When cleavage fracture on a (111) plane decorated with Re_Ir substitutional defects in Ir in Fm-3m (Re at the cleaved surface after relaxation, Re areal density 3.91 nm⁻², i.e. 1 per 4 in-plane primitive cells, uncharged cell, interlayer spacing 2.22 Å at the cut) is calculated with r²SCAN, the work function (of the face with Re) is 5.49 eV.

Measurements on Pt (fcc, Fm-3m) find a work function of 5.65 eV (polycrystal). We ran PBEsol on the (1 1 2) face of Pt in Fm-3m (off-cut from (111), not reconstructed) (remark: not checked against measurements) and found that its work function is 5.68 eV.

Measurements on Co (fcc, Fm-3m) find a work function of 5 eV. When the (1 1 1) face of Co in Fm-3m (unreconstructed surface) is calculated with LDA on rescaled PBEsol geometries (remark: not checked against measurements), the work function is 5.44 eV.